4H-SiC (No. 186), B interstitial, 4H polytype, charge 0, spin 1/2, about Cs symmetry, nucleus: Si with 3 C at 1.86 to 1.87 Å and 1 B at 1.87 Å, 2.88 Å from the atom with the most spin; r2SCAN on HSE06 geometries (remark: this charge is never the stable one; the isotropic part lacks core polarization); isotropic hyperfine interaction with the ²⁹Si nucleus -135 MHz; anisotropic ²⁹Si hyperfine constant b (A∥ = a + 2b) -12.8 MHz
diamond cubic Si (No. 227), substitutional Co atom, charge -2, spin 3/2, about Td symmetry, nucleus: Si with 1 Co at 2.31 Å and 3 Si at 2.34 to 2.35 Å, 2.31 Å from the atom with the most spin, mean of 4 alike; HSE (remark: sensitive to the k-mesh; rough, as it's sensitive to the k-mesh; the isotropic part lacks core polarization); isotropic hyperfine interaction with the ²⁹Si nucleus -2.38 MHz; anisotropic ²⁹Si hyperfine constant b (A∥ = a + 2b) -1.07 MHz